α-cristobalite SiO2(101) with a single-silanol density of 4.9 × 10^14 cm⁻², etch step (*NH)3SiF + HF(g) + HF(g) → (*NH)2SiF2 + *NH2 + HF(g) (HF breaking the Si-N back bond, with a second HF as the proton's relay; NH in place of three of the site's O neighbours), 1.63 nm² surface cell by RPBE//r²SCAN+rVV10 (remark: r2SCAN+rVV10 missed its lab check on barriers; a better way to the gas may need less; a higher saddle may lie on the way; the saddle covers only a later part of the step) => effective activation energy E_a,eff (largest uphill climb from any state to a later one, desorption included) 0.65 eV
near-surface F out-diffusion in Cu(100), the most weakly bound atom of an adsorbed layer of 5.1 F atoms/nm² (3 per cell), with the others left on the surface, from its most stable site 2.15 to 4.3 Å deep to that on the surface by RPBE on rescaled rev-vdW-DF2 geometries (remark: not checked against measurements; metastable, as a structure with another adatom moved lies lower; a lower route may have been missed; a lower minimum on the inner side makes the barrier from there higher; the saddle leads to a state with another adatom moved) => zero-point-exclusive overall barrier height 0.24 eV
Pt(111) precovered with O at 0.25 ML (fcc hollow, 2×2 cell), etch step *Pt + *OH + HBr(g) → *Pt-Br + H2O(g) (HBr turning OH into H2O; once the site has reacted with 1 HBr), 1.07 nm² surface cell by rev-vdW-DF2//r²SCAN+rVV10 (remark: not checked against measurements; a higher saddle may lie on the way; its electronic state is in doubt; no saddle was found; the barrier from the intact adsorbed state is unknown) => effective activation energy E_a,eff (largest uphill climb from any state to a later one, desorption included) 0.38 eV
H in-diffusion at the Al-terminated (110) surface of γ-TiAl, indices of the four-atom cell, the most weakly bound atom of an adsorbed layer of 10.2 H atoms/nm² (7 per cell), with the others left on the surface, from its most stable site on the surface to that up to 2.15 Å deep by rev-vdW-DF2 (remark: not checked against measurements) => zero-point-exclusive overall barrier height 0.97 eV
O out-diffusion at the Al/Rh-terminated RhAl(110) surface, 1.3 O atoms/nm², from the lowest-energy site at a depth of 2.15–4.3 Å to the lowest-energy site within 2.15 Å below the surface by BEEF-vdW on rescaled rev-vdW-DF2 geometries (remark: not checked against measurements) => zero-point-exclusive overall barrier height 0.15 eV
diffusion of B toward the bulk at the stepped Rh(211) surface, 1.4 × 10¹⁴ B atoms/cm², from the preferred adsorption site to the preferred site up to 2.15 Å below the surface by rev-vdW-DF2 (remark: not checked against measurements) => zero-point-exclusive overall barrier height 1.09 eV, ZPE correction to E_a -0.02 eV, pre-exp. factor (300 °C) 7.8e+12 s⁻¹
5-fold site of α-AlF3(01-12), ligand transfer F* + SiCl(CH3)3 → Cl* + SiF(CH3)3, which hands Cl to a top Al atom (originally bonded to 5 F), 1.92 nm² surface cell by r²SCAN+rVV10 (remark: this method missed its lab check on barriers; a more strongly bound state lies off this path; the ligand ends on another atom) => effective activation energy E_a,eff (largest uphill climb from any state to a later one, desorption included) 1.16 eV
B out-diffusion at the Si/Ti-terminated Ti5Si3(0001) surface, 2.1 B atoms/nm², from the lowest-energy site at a depth of 2.15–4.3 Å to the lowest-energy site within 2.15 Å below the surface by r²SCAN+rVV10 on rescaled rev-vdW-DF2 geometries (remark: not checked against measurements; the slab may have a lower magnetic state) => zero-point-exclusive overall barrier height 3.31 eV
outward diffusion of N at the ferromagnetic Co(0001) surface, the most weakly bound atom of an adsorbed layer of 10.5 N atoms/nm² (5 per cell), with the others left on the surface, from its most stable site 2.15 to 4.3 Å deep to that up to 2.15 Å deep by BEEF-vdW on rescaled rev-vdW-DF2 geometries (remark: not checked against measurements) => zero-point-exclusive overall barrier height 1.21 eV
hydroxylated In2O3 (bixbyite) (111), 3.4 bridging OH/nm^2, reaction O-H* + ZrCp(NMe2)3 → O-Zr(C5H5)(NMe2)2* + HNMe2 (first ligand exchange), 1.78 nm² surface cell by rev-vdW-DF2//r²SCAN+rVV10 (remark: r2SCAN+rVV10 missed its lab check on barriers; a barrierless path may exist; the path ends above the lowest product, and the step's own rise may be far lower) => maximum uphill energy along the full pathway through desorption, from any state to any later one 0.83 eV
bare InP(110), etch step *PH2 + *PH → *P + PH3(g) (PH3 forming from PH2 and a neighbouring PH; once the site has reacted with 3 HBr), 1.47 nm² cell by ωB97M-V//r²SCAN+rVV10 (remark: not checked against measurements; a better way to the gas may need less; a higher saddle may lie on the way; other bonds change too; the initial surface may have a lower form; the reference surface relaxed to a lower form; the saddle covers only a later part of the step) => effective activation energy E_a,eff (largest uphill climb from any state to a later one, desorption included) 1.87 eV
amorphous-phase ZrF4, ligand transfer F* + AlCl(CH3)2 → Cl* + AlF(CH3)2, which hands Cl to a top Zr atom (originally bonded to 6 F), 1.39 nm² surface cell by HSE06-D3(BJ)//r²SCAN+rVV10 (remark: r2SCAN+rVV10 missed its lab check on barriers; a higher saddle may lie on the way; a lower path may exist; a more strongly bound state lies off this path; one site of one small amorphous model) => effective activation energy E_a,eff (largest uphill climb from any state to a later one, desorption included) 1.57 eV
hydroxylated α-Al2O3(0001), with 5.1 terminal OH and 5.1 bridging OH per nm², reaction O-H* + InMe3 → O-InMe2* + CH4 (first ligand exchange), 1.37 nm² supercell by rev-vdW-DF2//r²SCAN+rVV10 (remark: r2SCAN+rVV10 missed its lab check on barriers; includes a rearrangement after desorption) => maximum rise in energy from any state to a later one on the full reaction and desorption profile 0.46 eV
OH-terminated amorphous Ta2O5 (4.7 OH nm⁻²), etch step *Ta + *OH + HI(g) → *Ta-I + H2O(g) (HI turning OH into H2O), initial Ta coordination: O at 1.86, O at 1.90, O at 1.93, O at 1.97, O at 2.16, O at 2.17 Å, lateral cell area 1.27 nm² by RPBE//r²SCAN+rVV10 (remark: not checked against measurements; a better way to the gas may need less; a higher saddle may lie on the way; one patch of a glass that a learned potential made; the saddle covers only a later part of the step; the surface is metastable, as it has a lower form) => largest forward energy span between any two states of the reaction profile, including desorption 0.36 eV
AlN(10-10) with full NH2 coverage of the surface Al sites and full H coverage of the surface N sites (one per site), reaction N-H* + N-Ta(NH2)4* → (N)2Ta(NH2)3* + NH3 (condensation; following N-H* + TaCl5 → N-TaCl4* + HCl and then N-TaCl4* + NH3 → N-TaCl3(NH2)* + HCl and then N-TaCl3(NH2)* + NH3 → N-TaCl2(NH2)2* + HCl and then N-TaCl2(NH2)2* + NH3 → N-TaCl(NH2)3* + HCl and then N-TaCl(NH2)3* + NH3 → N-Ta(NH2)4* + HCl; the grafted Ta is bonded to one N of the surface), 0.93 nm² surface cell by r²SCAN+rVV10 (remark: not checked against measurements; a surface group had already gained or lost an atom, unlike in the equation; the path ends above the lowest product, and the step's own rise may be far lower; the starting fragment isn't quite the equation's) => maximum uphill energy along the full pathway through desorption, from any state to any later one 1.20 eV
P diffusion into the Si-terminated (112) surface of tetragonal MoSi2, 1.2 × 10¹⁴ P atoms/cm², from the preferred adsorption site to the preferred site up to 2.15 Å below the surface by r²SCAN+rVV10 on rescaled rev-vdW-DF2 geometries (remark: not checked against measurements; the saddle leads to a state with a displaced host atom) => zero-point-exclusive overall barrier height 4.91 eV
(0001) face of beta-Si3N4 carrying 6.0 NH2 and 6.0 NH groups per square nanometer, etch step (*N)2(*NH)Si(CH3) + HF(g) + H2O(g) → (*N)2SiF(CH3)···*NH2 + H2O(g) (HF adding across the Si-N back bond (to *NH), with H2O as the proton's relay), 1.50 nm² surface cell by RPBE//r²SCAN+rVV10 (remark: r2SCAN+rVV10 missed its lab check on barriers; a better way to the gas may need less; a proton is already shared or passed in the adsorbed state) => largest forward energy span between any two states of the reaction profile, including desorption 1.81 eV
(111) surface of CdF2, ligand transfer F* + SiHCl(CH3)2 → Cl* + SiHF(CH3)2, which hands Cl to a top Cd atom (originally bonded to 7 F), 1.50 nm² surface cell by HSE06-D3(BJ)//r²SCAN+rVV10 (remark: r2SCAN+rVV10 missed its lab check on barriers; a more strongly bound state lies off this path) => effective activation energy E_a,eff (largest uphill climb from any state to a later one, desorption included) 0.42 eV
outward transport of oxygen atoms at the ZrSi2 (021) facet terminated by silicon, axes c < a < b, the most weakly bound atom of an adsorbed layer of 9.8 O atoms/nm² (6 per cell), with the others left on the surface, from its most stable site up to 2.58 Å deep to that on the surface by r²SCAN+rVV10 on rescaled rev-vdW-DF2 geometries (remark: not checked against measurements; metastable, as a structure with a displaced host atom lies lower; magnetic, but relaxed without spin) => zero-point-exclusive overall barrier height 0.38 eV
N outdiffusion at θ-CuAl2(001) (Al termination), adsorbed nitrogen at 9.6 atoms per nm² (7 per cell), only the most loosely bound atom below the surface, moving from its most favorable site between 2.15 and 5 Å deep to the most favorable one at most 2.15 Å deep by rev-vdW-DF2 (remark: not checked against measurements; the layer reconstructs the surface, and other reconstructions may be lower; a whole plane shifted sideways, so it may depend on the slab's size; metastable, as a structure with another adatom moved lies lower; a lower minimum on the inner side makes the barrier from there higher; the saddle leads to a state with another adatom moved) => zero-point-exclusive overall barrier height 1.20 eV, ZPE correction to E_a -0.03 eV, pre-exp. factor (300 °C) 9.4e+12 s⁻¹
zb-ZnS(110) with 1 ML H2S (one per top Zn), a third of the H2S dissociated to SH + H, etch step *Zn + *SH + HF(g) + HF(g) → *Zn-F + HF(g) + H2S(g) (HF turning SH into H2S, with a second HF as the proton's relay), 1.22 nm² surface cell by RPBE//r²SCAN+rVV10 (remark: not checked against measurements; a better way to the gas may need less; a lower path may exist; other bonds change too; the reference surface relaxed to a lower form; the saddle covers only part of the step) => effective activation energy E_a,eff (largest uphill climb from any state to a later one, desorption included) 0.90 eV
(110) face of GaAs with no preadsorbed species, etch step (*As)2(*AsBr)GaBr → the surface without it + GaBr(g) (GaBr leaving; once the site has reacted with 1 Br2), 1.35 nm² surface cell by r²SCAN+rVV10 (remark: not checked against measurements; a spin crossing wasn't calculated; it's only for a move to another site; the saddle may be that of another motion) => largest forward energy span between any two states of the reaction profile, including desorption 2.73 eV
hydroxylated wurtzite ZnO(0001), with 5.6 bridging OH per nm², reaction O-H* + Zn(acac)2 → O-Zn(acac)* + Hacac (first ligand exchange), 1.08 nm² cell by ωB97M-V//r²SCAN+rVV10 (remark: r2SCAN+rVV10 missed its lab check on barriers; the polar slab has an unscreened field) => maximum uphill energy along the full pathway through desorption, from any state to any later one 2.18 eV
Si(100)-(2×1) fully terminated by H–Si–Si–OH dimers, all oriented the same way along the row, reaction O-H* + Zr(NMe2)4 → O-Zr(NMe2)3* + HNMe2 (first ligand exchange), 1.18 nm² supercell by HSE06-D3(BJ)//r²SCAN+rVV10 with a ωB97M-V cluster correction (remark: r2SCAN+rVV10 missed its lab check on barriers; no saddle was found; other bonds change too; the barrier from the intact adsorbed state is unknown) => maximum rise in energy from any state to a later one on the full reaction and desorption profile 1.24 eV